DFT results

formula  symmetry  case  measured  functional  remark  polycrystalline transverse sound velocity [km s⁻¹]  Debye temperature from elastic constants [K]
Co₂Pd₅Sn  I4/mmm  -  -  r2SCAN meta-GGA  -  2.260  309.2
In2Al3AsP4  R3m  -  -  r2SCAN meta-GGA  -  3.370  392.8
TiPtO4  Imm2  -  -  SevenNet-l3i5 (machine-learned potential)  -  3.091  463.1
CaCoPtSi₂  I4̄m2  -  -  r2SCAN meta-GGA  -  3.103  405.3
CsCuSe  P63/mmc  -  -  GGA-PBEsol  -  2.015  221.2
AlPt₂  I4/mmm  -  -  GGA-PBEsol  -  2.105  290.0
RaO  F-43m  -  -  HSE06 hybrid DFT  -  1.174  129.9
Cd₃HgS₃Se  Amm2  -  -  r2SCAN meta-GGA  -  1.689  190.3
GeHf₂O₈Sn  Cmmm  -  -  GGA-PBEsol  -  3.625  532.0
Mn4PtPd2Ni3  P4mm  -  -  GGA-PBEsol  -  2.223  317.8
AuCaCoSi₂  I4̄m2  -  -  GGA-PBEsol  -  2.874  375.0
Fe₂MoNi₅  I4/mmm  -  -  GGA-PBEsol  doubtful  3.308  492.9
Cd₂Mg₂S₃Se  Cmm2  -  -  GAM  -  2.313  260.7
Ba₁₀N₄S₃Se  P1  -  -  GGA-PBEsol  -  1.623  175.0
Br₃Cd₃Sb  Pm  -  -  BLYP  -  1.144  109.7
Cd₃Se₂Te₂Zn  Cm  50% unlike-species pairs, P1 ordering  -  PET-OMAD-S (machine-learned potential)  -  1.680  182.0
CoCuNbNi  Pmmm  -  -  r2SCAN meta-GGA  -  2.371  345.2
EuCu  P63/mmc  -  -  GGA-PBEsol  -  1.385  155.6
C₂Hf₃S₂Zr  P6̄m2  20% unlike-species pairs, P6̄m2 ordering  -  PET-OMat-S (machine-learned potential)  -  3.502  465.8
PdTa₃  Cmmm  at 8 gigapascals  -  HSE12s  -  1.861  246.1
ZrFe4Al8  I4/mmm  at 5 GPa  -  GGA-PBEsol  -  4.603  640.9
TaVIr2  I4mm  -  -  SevenNet-l3i5 (machine-learned potential)  -  2.013  274.1
Al₂O₅Si  Cmcm  with the lattice vectors of Al₂TiO₅  unstrained Al2O5Si (andalusite, Pnnm): transverse speed of sound 5.651 km/s (single crystal, Voigt average from single-crystal constants, Brillouin scattering); unstrained Al2O5Si (sillimanite, Pnma): Debye temperature 772 K (from elastic constants)  GGA-PBEsol  -  4.242  653.5
Mn₄TaTi₃  C2/m  -  -  PET-OMat-S (machine-learned potential)  -  2.798  392.2